Calculations on the (01-12) surface plane of barium hexafluoroplatinate(IV) (space group R-3m, #166) (terminated by F over 2 F) with r2SCAN yield an occupied surface-state energy referenced to the valence band top of 0.67 eV, a lowest empty surface level below the bottom of the conduction band of 0.11 eV and a directionally averaged tensile surface stress of 0.8 N/m.
With r2SCAN, we obtain for the (1 1 1) Cu2ZnO4 surface (space group Fd-3m, #227) (terminated by a half layer of Cu over O) an occupied surface-state energy referenced to the valence band top of 0.30 eV and a directionally averaged tensile surface stress of -0.4 N/m.
With r2SCAN, we obtain for the (14-50) potassium hexafluoroarsenate surface (space group R-3, #148) (terminated by F over F, F and KAs) an occupied surface-state energy referenced to the valence band top of 0.24 eV and a directionally averaged tensile surface stress of 0.2 N/m.
With r2SCAN, we obtain for the (1 0 1) BaCe2ZnS5 surface (space group I4/mcm, #140) (terminated by a half layer of S over S and Ce) an occupied surface-state energy referenced to the valence band top of 0.37 eV and a directionally averaged tensile surface stress of 0.0 N/m.
With r2SCAN, we obtain for the (011) surface of Ga2TiO5 (space group Cmcm) (ending in half a plane of O over GaTiO) an occupied surface-state energy referenced to the valence band top of 0.25 eV and a directionally averaged tensile surface stress of 2.7 N/m.
Calculations on the (1 1 0) Ag5SiO4 surface (space group Pnnm, #58) (terminated by 2 O (out of Ag2O2) over 2 Ag (out of Ag2O2) and Si) with r2SCAN yield an occupied surface-state energy referenced to the valence band top of 0.32 eV and a directionally averaged tensile surface stress of 0.7 N/m.
Calculations on the (0 0 1) Bi2O(SO4)2 surface (space group P-1, #2) (terminated by O over O and O) with r2SCAN yield an occupied surface-state energy referenced to the valence band top of 0.36 eV and a directionally averaged tensile surface stress of 0.7 N/m.
With r2SCAN, we obtain for the (1 1 0) NaCaAsO4 surface (space group Pnma, #62) (terminated by 2 O over AsO) an occupied surface-state energy referenced to the valence band top of 1.60 eV, a lowest empty surface level below the bottom of the conduction band of 0.18 eV and a directionally averaged tensile surface stress of -0.6 N/m.
With r2SCAN, we obtain for the (0 0 1) EuMoO4F surface (space group P21/c, #14) (terminated by O over F (out of OF), O (out of OF) and Mo) an occupied surface-state energy referenced to the valence band top of 0.50 eV and a directionally averaged tensile surface stress of 0.6 N/m.
With r2SCAN, we obtain for the (001) surface of In2O3 (space group Pbca) (ending in O over In and O) an occupied surface-state energy referenced to the valence band top of 0.38 eV and a directionally averaged tensile surface stress of 0.5 N/m.
With r²SCAN+U, we obtain for the (0 1 0) FeP3O11 surface (space group C2/c, #15) (terminated by O (out of PO3) over 2 O, 2 O (out of PO3), 2 P, a half layer of O, 2 O, PO (out of PO3), 2 O, 2 Fe, 2 O, 2 O, PO2 (out of PO3) and 2 P) an occupied surface-state energy referenced to the valence band top of 1.49 eV and a directionally averaged tensile surface stress of -0.2 N/m.
With r2SCAN, we obtain for the (2 0 1) melilite-type Ba2ZnGe2OS6 surface (terminated by S over S, S and Ge) an occupied surface-state energy referenced to the valence band top of 0.94 eV and a directionally averaged tensile surface stress of 0.2 N/m.